First-principles data

When the reaction O-H* + Ru(acac)3 → O-Ru(acac)2* + Hacac (Ru(acac)3 = tris(acetylacetonato)ruthenium) at a full inhibitor layer of (dimethylamino)trimethylsilane (bound by SiMe3(NMe2) + H* → SiC3H9* + C2H7N; 0.7 per nm²) on methyl-functionalized amorphous SiO2 (model of SiOCH) with 2.8 Si-CH3/nm² and 1.4 OH/nm² (1.45 nm² slab cell, gas phase at 10 Pa) is calculated with transition-state theory on HSE06-D3(BJ)//r²SCAN+rVV10 (remark: not checked against measurements; an unconfirmed saddle; crowded by its periodic images; one patch of a glass that a learned potential made; the slab may have a lower form; with estimated vibrations), the Arrhenius Ea of the reaction from the adsorbed state at 250 °C is 1.75 eV and the log10[k(250 °C)/s⁻¹] for the adsorbed precursor state reacting is -6.6. When an N atom (in C8H25N4Sn; bonded to H, 2 C and Sn; donating an H bond to O) of reacted Sn(NMe2)4 (turned into C8H25N4Sn (with H from the slab, on Hf and O)) on non-crystalline HfO2 carrying 6.7 OH per nm² of surface (θ = 0.84 nm⁻²) is calculated with r²SCAN ΔSCF on r²SCAN+rVV10 geometries (remark: its lab check passed, but had no case like this; one small patch, and a learned potential made the glass; other products may be lower), the N 1s XPS peak position on a binding-energy scale zeroed at the adsorbate-free surface's vacuum level and calibrated with one measured line is 404.44 eV. We ran DFT-PBEsol on the MnP-type NiSi(010) / about 10 Å of melt-quenched TiN / MnP-type NiSi(010) junction (most stable of 3 small samples, stacking sequence given bottom to top, close-packed rows aligned) (remark: the same calculation in r2SCAN missed its lab check; a learned potential made the glass) and found that its rigid W_sep at the weakest rigid cut is 3.32 J/m^2, its work of separation with relaxation, at the weakest rigid cut is 2.62 J/m^2, its rigid work of separation (between the lower NiSi and the TiN) is 3.71 J/m² and its rigid work of separation (between the TiN and the upper NiSi) is 3.32 J/m². When an O atom (bonded to 3 Zn; 2.98 Å from the defect) at an O vacancy holding one H (charge -1; as H on metal; the missing O was bonded to 4 Zn; nearest metals Zn at 1.1 Å, Zn at 1.6 Å, Zn at 2.2 Å, Zn at 3.2 Å and Zn at 3.3 Å) in amorphous In-Ga-Zn-O (In:Ga:Zn = 1:1:4) is calculated with DFT (r2SCAN) (remark: such values missed their lab check; a learned potential made the glass; metals trap two of the electrons, and in HSE06 such forms are almost never as stable as charge +1; includes a lasting rearrangement of the glass), the oxygen-17 quadrupolar coupling C_Q is 4.38 MHz and the quadrupole asymmetry parameter η is 0.72. We ran r²SCAN+rVV10 on the band of the antisymmetric N-H stretch of NH2 bonded to Hf and Si (one mode per cell) at the reacting site after the step N-H* + HfCl4 → N-HfCl3* + HCl on dimerized Si(100)-(2×1) slab with one Si–NH2 and one Si–H bond per dimer (all Si–NH2 on the same side of the row) (cell area 1.2 nm²) (remark: the product may have lower forms) and found that its mean bond distance of the stretching bonds is 1.020 Å and its longitudinal interatomic force constant (Cartesian IFC) of the bond is 39.3 eV/Å². When the aqueous cleavage of the Ge-O bond of Ge(OH)3-OSiH3 (a cluster model of SiGe's oxide) by HF2⁻ (3 further explicit waters, etchant at 1 mol/L, associative path) is calculated with ωB97M-V/SMD//B3LYP-D4 (remark: this method missed its lab check), the relative Gibbs energy of the pre-reactive complex (25 °C, separated reactants as zero) is 11.7 kJ mol⁻¹, the ΔG of TS1 for Ge-F bond formation at 25 °C with respect to the separate reactants is 24.6 kJ mol⁻¹, the Gibbs energy of the addition intermediate at 25 °C measured from the isolated reactants is 4.1 kJ mol⁻¹, the free-energy change from the separated reactants to the second transition state (Ge–O bond scission accompanied by hydrogen transfer) at 25 °C is 33.1 kJ mol⁻¹ and the relative free energy of the product complex (PC) at 25 °C, with the sum of the isolated reactants set to zero is -10.6 kJ mol⁻¹. When the step in which adsorbed Al(CH3)2 and adsorbed NiCl2 react to give adsorbed Al(CH3)2Cl and adsorbed NiCl on Al/Ni-terminated NiAl(110) is calculated with rev-vdW-DF2 (remark: the saddle is only one stage's, and another may be higher; DFT didn't follow the whole path), the d(Ni–Cl) at the transition state for the bond being cleaved is 2.14 Å, the Al-Cl bond length in the transition state (forming bond) is 3.84 Å, the ν_imag of the transition state (magnitude, slab frozen) is 19 cm^-1, the net Bader charge on the adsorbate in the activated complex is -0.69 e and the zero-point energy correction to the forward activation energy is 0.01 eV. When gaseous RuO2I (name: iododioxoruthenium) is calculated with binary-encounter-Bethe (BEB) theory on Hartree-Fock orbitals with an ωB97M-V threshold (remark: not checked against measurements; Hartree-Fock's electronic state may differ from DFT's), the total electron impact ionisation cross-section at 10 eV is 0.0243 Å², the total electron impact ionisation cross-section at 12 eV is 0.766 Å², the total electron impact ionisation cross-section at 15 eV is 2.18 Å², the total electron impact ionisation cross-section at 20 eV is 4.48 Å², the total electron impact ionisation cross-section at 30 eV is 7.81 Å² and the total electron impact ionisation cross-section at 50 eV is 10.5 Å². We ran rev-vdW-DF2 on the reaction Sc(MeCp)3(g) + 3/2 [AlCl3]2(g) + 3 H2(g) → Al3Sc(s) + 3 cyclo[C(CH2)CHCHCHCH](g) + 9 HCl(g) (remark: this method missed its lab check, putting depositions too far uphill) and found that its electronic energy change of the reaction, ΔE is 16.31 eV, its Gibbs free energy change at 200 °C for gaseous reactants and products each at 1 bar is 11.21 eV, its Gibbs free energy change at 300 °C for gaseous reactants and products each at 1 bar is 10.26 eV and its Gibbs free energy change at 400 °C for gaseous reactants and products each at 1 bar is 9.32 eV. We ran HSE06 on r²SCAN geometries on a Ga atom (bonded to 4 O; 2.75 Å from the defect) at an O vacancy holding one H (charge -1; as H on metal; the missing O was bonded to 1 In and 2 Ga; nearest metals Ga at 1.7 Å, Ga at 1.9 Å, In at 2.0 Å, In at 3.2 Å and Ga at 3.2 Å) in amorphous InGaO_x (In/Ga = 3/1) (remark: such values missed their lab check; a learned potential made the glass; it may ionize in a larger cell; metals trap two of the electrons, and in HSE06 such forms are almost never as stable as charge +1) and found that its ⁷¹Ga quadrupole coupling C_Q (eQV_zz/h) is 20.4 MHz. We ran r²SCAN+rVV10 on the reaction HfCp(NMe2)3 → C11H22HfN3* + H* (by C-H scission; HfCp(NMe2)3 = (cyclopentadienyl)tris(dimethylamido)hafnium) at a full inhibitor layer of butanethiol (bound by BuSH → C4H9S* + ½ H2; 6.1 per nm²), less one molecule per cell, on bare Cu(111) (1.48 nm² cell) (remark: not checked against measurements; a product has no bond to the surface, and might desorb; a surface atom is drawn up, over an unknown barrier) and found that its ΔEr for forming the adsorbed products from the non-interacting reactants is 2.02 eV. We ran ωB97X-D3(BJ) on gaseous TaF2(OH)⁻ (doublet, anion of: difluoro(hydroxo)tantalum) and found that its Hirshfeld charge on Ta is -0.05 e, its Hirshfeld partial charge on each fluorine atom is -0.32 e, its OH group charge (Hirshfeld) is -0.32 e, its integrated spin density on the Ta atom (Hirshfeld partitioning) is 0.92, its Hirshfeld ρs per F atom is 0.01 and its Hirshfeld spin population of the OH ligand is 0.05. We ran ωB97M-V/SMD//B3LYP-D4 on the wet chemical oxidation of the Si-Si bond of Si(SiH3)2(OH)-SiH3 (Si cluster model) with aqueous HOCl (3 additional explicit water molecules, 1 M etchant, single-step oxidation) (remark: this method missed its lab check) and found that its effective activation Gibbs energy at 25 °C (maximum rise above the lowest preceding minimum, reactants included) is 76.1 kJ mol⁻¹, its per-bond log10 TST rate (rate in s⁻¹) for 1 M etchant at T = 25 °C is -0.5 and its decimal logarithm of the second-order Eyring rate coefficient per bond in dm³ mol⁻¹ s⁻¹ at 25 °C and infinite dilution is -0.5. When the intrinsic stacking fault (ISF) on (111) in carbon in Fd-3m (2% biaxial tensile strain in the plane) is calculated with LDA on r²SCAN geometries (remark: not checked against measurements), the fault energy per unit area is 385 mJ/m². When a Ti atom (bonded to 4 Cl, and to 3 O of the surface) of intact adsorbed TiCl4 on hydroxylated α-Al2O3 (0001) facet with bridge-bonded OH at a surface concentration of 15.3/nm² (θ = 0.73 nm⁻²) is calculated with r²SCAN+rVV10, the Ti-Cl bond length (min) is 2.29 Å, the longest Ti-Cl bond distance is 2.50 Å, the distance from Ti to the nearest surface O atom is 2.13 Å, the maximum bond length r_max(Ti–O_surf) is 2.31 Å and the vertical offset Δz from the highest non-H atom of the pre-adsorption surface is 1.7 Å. We ran r²SCAN-D4//PBE0-D3(BJ) on the gas-phase reaction SiMe3(NMe2) → SiMe2(NMe2) + Me and found that its bond-breaking enthalpy at 298 K is 346.2 kJ mol⁻¹.